First-principles data

Task: estimate the DD-RSH-CAM result for O vacancy in BaSrTi2O6 in I4mm (site 4b at 0 0.5 0.01) (remark: further charges may be stable; By its imaginary polar vibration the perfect crystal would distort at 0 K, and these numbers are for the undistorted form).
Answer: emission peak if radiative (hole capture at charge +1) 2.85 eV